DFT results

We ran r2SCAN on a Zn atom (bonded to 4 O; 3.89 Å from the defect) at an O vacancy holding one H (charge +1; as H on metal; the missing O was bonded to 1 In, 1 Ga and 1 Zn; nearest metals Ga at 1.7 Å, Zn at 2.1 Å, In at 2.3 Å, Zn at 2.8 Å and Zn at 3.0 Å) in amorphous InGaZnO4 (remark: such values missed their lab check; a learned potential made the glass; the sign means little, as η is near 1) and found that its ⁶⁷Zn quadrupolar coupling constant C_Q is -25.8 MHz and its quadrupolar asymmetry is 0.99. We ran harmonic transition-state theory on optB88-vdW//rev-vdW-DF2 on the Al(CH₃)₂Cl* + CoCl₂* → Al(CH₃)₂Cl₂* + CoCl* step on the (110) surface of CoAl with mixed Al/Co termination (remark: the same calculation in rev-vdW-DF2 missed its lab check on barriers; close to its periodic image, so may depend on the cell's size; only an estimate, as no saddle converged) and found that its log10(kf/s⁻¹) at 200 °C, per site at unit coverages is 10.0, its log10(kf/s⁻¹) at 300 °C, per site at unit coverages is 10.4 and its log10(kf/s⁻¹) at 400 °C, per site at unit coverages is 10.7. We ran r²SCAN+rVV10 on anatase TiO₂ co-doped with 1 Be on Ti and 2 F on O sites per 8 formula units (most stable arrangement identified, P1 cell fully relaxed at 0 GPa, ideal anatase axis convention with a ≤ b) (remark: not checked against measurements; includes local shifts around the defects) and found that its average a-axis polar displacement of titanium atoms is 0.009 angstrom, its mean Ti polar displacement ⟨ub⟩ is 0.012 angstrom and its c component of the average Ti polar displacement is 0.073 angstrom. We ran rev-vdW-DF2 on the reaction W(C6H6)* → W(cyclo[CCHCHCHCHCH])* + H* on Si-terminated tetragonal WSi2(112) (remark: this method puts whole depositions too far uphill) and found that its reaction energy with each species adsorbed separately is -0.28 eV. When a C self-interstitial complexed with substitutional As on the Si site in 4H-silicon carbide (4H polytype, charge -1, on the Si site with 4 C at 1.89 to 1.90 Å, atom: Si with 5 C at 1.86 to 1.96 Å, 2.0 Å from the defect) is calculated with PBEsol ΔSCF on r²SCAN geometries (remark: such values missed their lab check; the frozen core may make Si's shifts 10 to 20% too large), the Si 2p binding energy shift with respect to the corresponding site in the pristine bulk is -0.65 eV and the Si 2p core-level binding energy shift relative to the average over Si sites in the perfect crystal is -0.63 eV. We ran transition-state theory on rev-vdW-DF2//r²SCAN+rVV10 on the etch step (*Si)2SnF2 + HF(g) → (*Si)SnF3 + *SiH (HF breaking the Sn-Si back bond; once the site has reacted with 1 F2; Sn in place of the reacting Si atom) on F-terminated Si(100)-(2×1) (one F per dimer atom) (periodic slab with a lateral area of 1.18 nm²) (remark: r2SCAN+rVV10 missed its lab check on barriers) and found that its log10 of the elementary-step rate per free surface site in s⁻¹ from the gas at p = 1 Torr and T = 25 °C is -15.0, its log10 of the elementary-step rate per free surface site in s⁻¹ from the gas at p = 1 Torr and T = 250 °C is -7.3, its log10 of the elementary-step rate per free surface site in s⁻¹ from the gas at p = 1 Torr and T = 600 °C is -3.1, its log10 of the rate constant in s⁻¹ for reaction from the adsorbed state at 25 °C is -11.1, its log10 of the rate constant in s⁻¹ for reaction from the adsorbed state at 250 °C is -1.0 and its log10 of the rate constant in s⁻¹ for reaction from the adsorbed state at 600 °C is 4.3. We ran ωB97X-D3(BJ) on gaseous SnMeF (name: fluoro(methyl)tin) and found that its net atomic charge of tin in the Hirshfeld scheme is 0.49 e, its total Hirshfeld charge of the methyl group is -0.16 e and its net atomic charge of fluorine in the Hirshfeld scheme is -0.34 e. We ran HISS on nitrogen substituting for oxygen in amorphous indium gallium zinc oxide (In:Ga:Zn = 4:1:1) (average over sites) (remark: a learned potential made the glass; not checked against measurements, and a related check on crystals missed) and found that its (+/-) level's depth below the conduction band minimum is 0.86 eV and its (+/-) level relative to the valence band maximum is 2.24 eV. We ran ωB97M-V//r²SCAN+rVV10 on the reaction O-[C5H13O2Si]* + Hf(NEtMe)4 → O-Hf(NEtMe)3* + [C5H13O2Si]NEtMe (Hf(NEtMe)4 = tetrakis(ethylmethylamido)hafnium) at a full inhibitor layer of trimethoxy(propyl)silane (bound by Si(nPr)(OMe)3 + H* → SiC5H13O2* + CH4O; 2.8 per nm²), less one molecule per cell, on a-SiO₂ slab with 4.1 surface OH per nm² (lateral cell area: 1.45 nm²) (remark: not checked against measurements; crowded by its periodic images; one patch of a glass that a learned potential made; the slab has a lower form) and found that its activation energy Ea referenced to the adsorbed state is 2.09 eV. When the TiC(001)/Cu(111) (rock-salt/fcc) heterostructure (lower crystal first, 3:5 ratio of surface cells, max. strain 1.3%, 14° between close-packed directions of adjacent crystals) is calculated with LAK + Landauer transport (remark: the same calculation in r2SCAN missed its lab check on sharp joins of pure metals; an idealized interface), the area-specific resistance is 41.3 fΩ m², the average electron reflection probability R from the lower TiC side is 92.5 %, the average probability that an electron coming from the upper Cu is reflected is 97.9 % and the G/A (Landauer) is 0.02303 ×10¹⁵ S/m². When the aqueous cleavage of the Si-O bond of SiH2(OH)-OSiH3 (a cluster model of hydrogen silsesquioxane) by F⁻ (3 further explicit waters, etchant at 1 mol/L, associative path) is calculated with B3LYP-D4/C-PCM (remark: this method missed its lab check; rough, as its top isn't a saddle), the increase in Gibbs energy at 25 °C across the pair of points setting the barrier in ωB97M-V is 68.6 kJ/mol. When the reaction O-H* + (O)2HfCl2* → (O)3HfCl* + HCl (later ligand exchange; following O-H* + HfCl4 → O-HfCl3* + HCl and then O-H* + O-HfCl3* → (O)2HfCl2* + HCl; the grafted Hf is bonded to three O of the surface; one surface proton has also moved) on hydroxylated monoclinic-phase HfO₂ (001), bridging OH site density 7.6 per nm² (1.06 nm² slab cell) is calculated with RPBE//r²SCAN+rVV10 (remark: not checked against measurements; may be largely strain), the energy of reaction to the separated products is 0.76 eV, the reaction energy with products still adsorbed is 0.73 eV and the product desorption energy is 0.03 eV. We ran RPBE ΔSCF on r²SCAN+rVV10 geometries on a C atom (in C6H15NSi; bonded to 3 H and C; one of 4 alike) of reacted SiH3(NiPr2) (split into C6H16NSi (on N and Ta) and H (on Ta)) on bare cubic TaN(100), distorted (coverage 0.65 per nm²) (remark: not checked against measurements; the thin slab distorts; the surface is metastable, as it has a lower form; the slab is probably too thin, so it may be 0.4 eV off; other products may be lower; the hole is probably overscreened in this small cell) and found that its binding-energy shift ΔEB of the C 1s level from that of C bound to 3 H and one C in gaseous SiH₃(NiPr₂) after addition of the adsorbate-free surface's work function φ is -1.33 eV. When CO/Al₃Ti(110) (Al-terminated) is calculated with optB88-vdW//rev-vdW-DF2 (remark: the same calculation in rev-vdW-DF2 missed its lab check on binding energies), the harmonic-oscillator adsorption free energy at 10 Pa, 200 °C is -0.09 eV, the harmonic-oscillator adsorption free energy at 10 Pa, 300 °C is 0.14 eV and the harmonic-oscillator adsorption free energy at 10 Pa, 400 °C is 0.37 eV. We ran detailed balance with unit sticking on optB88-vdW//rev-vdW-DF2 on C₂H₂ on Cu(111) (remark: the same calculation in rev-vdW-DF2 missed its lab check on binding energies) and found that its log10 of the rate constant for desorption in s⁻¹ at 200 °C is 2.9, its log10 of the rate constant for desorption in s⁻¹ at 300 °C is 5.3 and its log10 of the rate constant for desorption in s⁻¹ at 400 °C is 7.0. When the gas-phase dissociative electron attachment e⁻ + iPr-fmd → CH3CHNCHNCH(CH3)2 + CH3⁻ (parent molecule: the neutral radical of the N,N'-diisopropylformamidinato ligand) is calculated with PBE0-D3(BJ)//ωB97X-D3(BJ) (remark: not checked against measurements), the thermochemical threshold at 0 K is 1.30 eV.